MgSbZr, (001) slab, ~7 Å thick, indexed on the ordered crystal's axes, outermost Mg replaced by Zn; r2SCAN; density of states within about 0.2 eV of the Fermi energy 0.463 states/eV per atom
cubic BaZrO3 in Pm-3m, Nb substituting for Zr, 1 in 8; r2SCAN (remark: doubtful); net spin magnetisation per cell 0.332 μ_B; largest local magnetic moment (spin contribution) 0.197 μ_B
AgBaMg in P4/nmm, neutral Mg vacancy (V(Mg)), relative to the pure elements, supercell of 24 atoms; r2SCAN; energy of formation 0.91 eV
CoI2O6 in P21, (001) surface, 9.3 Å film; HSE06; magnetization M 0.33 Bohr magnetons per atom
TeTi in P4/nmm, 2D sheet, thickness 1 layer; HSE06+D3(BJ); density of states within about 0.2 eV of the Fermi energy 0.554 states/eV per atom
AgPt in Pmmn, (010)-oriented surface, 9.4 Å thin film; rMS-RPBEl (remark: doubtful: the cells may differ in a second way, such as a distortion that only some of them made, so their differences needn't come from the stated change); vacuum work function 4.89 eV
HfMoGe in Pnma; HISS+SOC; calculated band-gap energy 0.00 eV
MnFe3Co3 in R3m; r2SCAN; magnetization M 2.47 Bohr magnetons per atom
HgMgP₄Si₂ in I4̄, Hg-site Cd (Cd(Hg)), 1/5 substitution; WC (remark: doubtful: it includes the strain energy of another functional's geometry); substitution energy E_sub 0.07 eV
MnFe2Pt in I4/mmm, (100) surface, 3.6 Å film; r2SCAN (remark: not the ground state); calculated band-gap energy 0.00 eV
As₅Ga₆P in Pmm2, Ga-site Fe (Fe(Ga)) (site 1 of 4), 1/24 substitution; r2SCAN+rVV10; net spin magnetisation per cell 5 μ_B; largest local magnetic moment (spin contribution) 3.558 μ_B
C₃La₅Se₃Y in Cm; LDA (remark: doubtful: it includes the strain energy of another functional's geometry); enthalpy of mixing ΔH_mix from the R3̄m end members Y₂CSe and La₂CSe 12.94 meV atom⁻¹
In₂N₇Sc₂Y₃ in R3m, Y-site Ca (Ca(Y)) (site 1 of 3), 1/9 substitution; PBEsol; substitution energy E_sub 2.29 eV
O₄TiW in P2₁2₁2, (010)-oriented surface, 9.9 Å thin film; PBEsol; ionization potential 4.98 eV
Br₆CdSbTl in P312, (112̄0)-oriented surface, 10.7 Å thin film; r2SCAN+rVV10; calculated band-gap energy 2.86 eV
NaRbS₂Zn in C2/c; r2SCAN; CBM effective mass 0.29 m₀
Cs4BaSrCd2As4 in I-42m; PET-OMAD-S+D3(BJ) (machine-learned potential); polycrystalline transverse sound velocity 1.405 km/s; elastic Debye temperature θD 146.0 K
Zr4Cu4SiGe3As4 in I-42m; r2SCAN; enthalpy of mixing ΔH_mix from the P4/nmm end members ZrCuGeAs and ZrCuSiAs 1.459 meV atom⁻¹
Ag4Al5 in P-1, (001) surface, 13.5 Å film; PET-MAD-S 1.6 (machine-learned potential); surface formation energy 0.74 J m-2
Au5CuBi in P4/mmm; MS-PBEl; density of states within about 0.4 eV of the Fermi energy 0.359 states/eV per atom
Ag₂Al₇ in P3̄1m, (112̄0)-oriented surface, 7.6 Å thin film; PBEsol; density of states within about 0.2 eV of the Fermi energy 0.394 states/eV per atom
Ni₃RuW in Cm; r2SCAN; formation energy per atom 0.02 eV per atom
BiPtSe in P2₁3, (001)-oriented surface, 9.7 Å thin film; r2SCAN; surface formation energy 0.48 J m-2
AlB2-type TiB2 in P6/mmm, Pt substituting for Ti, 1 in 8; r2SCAN+SOC; density of states within about 0.4 eV of the Fermi energy 0.185 states/eV per atom
NbSSe in Cm; rev-vdW-DF2; density of states within about 0.4 eV of the Fermi energy 0.743 states/eV per atom
CaLa6Te8 in I4/mmm, neutral Te vacancy (5-fold site), 30-atom cell; PBEsol; density of states within about 0.4 eV of the Fermi energy 0.562 states/eV per atom
Nb₂O₇Sr₃ in I4/mmm, neutral O vacancy (V(O)) (site 1 of 3), relative to the pure elements, supercell of 24 atoms; r2SCAN; energy of formation 6.92 eV
AgCu₄ in P4/nmm, (100)-oriented surface, 10.8 Å thin film; PBEsol; calculated band-gap energy 0.00 eV
chalcopyrite As₂CdGe in I4̄2d, Ge-site Cr (Cr(Ge)), x_Cr = 25%; TASK; calculated E_LUMO − E_HOMO 0.000 eV
LaSnSe in I4/mmm; r2SCAN; V/N 28.7 Å3/atom
Ag₂Au₇In₂ in C2/m, (110)-oriented surface, 18.6 Å thin film; HSE06 (remark: doubtful: it includes the strain energy of another functional's geometry); surface formation energy 0.82 J m-2
AlAu₂Pd₃ in C2/m, neutral Al vacancy (V(Al)), 36 atoms per supercell; MS-B86bl; density of states within about 0.4 eV of the Fermi energy 0.350 states/eV per atom